First-principles data

crystal  system  theory  remark  C-F bond length (min) [Å]  longest C–F bond length [Å]  internuclear distance of the carbon-carbon bond [Å]  vertical distance above the highest heavy atom of the adsorbate-free surface [Å]
bare α-Al2O3(0001)  C atom (bonded to 3 F and C; one of 2 alike) of intact adsorbed hexafluoroacetylacetone (enol), coverage 0.73 per nm²  r2SCAN+rVV10  at best metastable, as a reacted form is lower; a bond of the surface opens  1.30  1.47  1.56  2.5